Compound, Space group, Method, Result
Mg3TiPd12, P4/mmm, DFT (r2SCAN), ε2^inter(3 eV) 15; ε2^inter(5 eV) 4.9
AuF, #11, r²SCAN+rVV10, Fermi-level DOS projected onto Au 5d orbitals (per eV per Au atom) 0.066; Fermi-level DOS projected onto F 2p orbitals (per eV per F atom) 0.021
CaIrZn3, #63, DFT (r2SCAN), mean Bader charge on calcium atoms 1.38 e; mean Bader charge on iridium atoms -1.13 e; mean Bader charge on zinc atoms -0.08 e
Ge6Rh7Tm4, #229, DFT (r2SCAN), Tm 5d orbital occupancy per atom 2.1; occupied Tm 5d band centre relative to EF -3.19 eV; Rh 4d orbital occupancy per atom 8.3; occupied Rh 4d band centre relative to EF -2.74 eV; Ge 4s orbital occupancy per atom 1.3; occupied Ge 4s band centre relative to EF -9.18 eV
CaMnO2, Fd-3m, r²SCAN+U, energy separation to the next valence band of the same spin 0.00 eV
NaCl-type PYb, -, DFT (r2SCAN), shortest Yb–P bond length 2.80 Å
InLuO3, #185, DFT (r2SCAN), mean Bader charge on lutetium atoms 2.23 e; mean Bader charge on indium atoms 1.90 e; mean Bader charge on oxygen atoms -1.38 e
Ba3Bi2S4Te2, #166, hybrid DFT (HSE06), calculated smallest valence-to-conduction band separation at the same k-point 1.18 eV; calculated band gap with SOC 0.31 eV; calculated Eg^dir (with SOC) 0.31 eV
S4SnTe, #12, r²SCAN+rVV10, calculated energy gap 0.74 eV
AgScS2, R-3m, r²SCAN shifted to the HSE06 gap, "calculated offset of the absorption onset above the band gap 0.54 eV; threshold energy for direct absorption of 10 per micrometer 3.22 eV; α_dir(589 nm) 0.00 per μm; ideal solar cell efficiency η (thickness L = 0.5 μm, direct absorption) 3.8 %"
BaNiNpO6, C2, r²SCAN+U, V/N 15.6 Å^3/atom
C6H18Cl2N2O2Zn, #4, hybrid DFT (HSE06), calculated smallest valence-to-conduction band separation at the same k-point 6.56 eV; calculated band gap with SOC 6.56 eV
C4H14F2N2O10P2U2, P-1, r²SCAN+rVV10 shifted to the HSE06 gap, "n (λ = 589 nm, E at 36° to c) 1.67; n(589 nm) at 14° from the b axis 1.68; principal refractive index at 589 nm (6° from a) 1.76"
AlCu4ScTiZn, #123, DFT (r2SCAN), unscreened free-carrier plasma energy ħω_p 4.27 eV; lowest bulk plasmon energy 14.76 eV; quasi-static Q_LSPR (−ε1/ε2) at 633 nm 0.09; total solar absorptance of an opaque surface 46 %; T_lum (film thickness 10 nm) 39 %; hyperbolic window width 0.00 eV
B2Mo2Ti, #127, DFT (r2SCAN), average Bader volume of Ti 8.8 Å3; average Bader volume of Mo 14.1 Å3; average Bader volume of B 9.6 Å3
BeFeSi, #107, DFT (r2SCAN), shortest Fe–Be bond length 2.28 Å; shortest Fe–Si bond length 2.33 Å